According to rev-vdW-DF2, YInSe₂S in Cm has a ΔE_mix vs. P3m1 YInSe₃ and P3m1 YInS₃ of 17.79 meV atom⁻¹.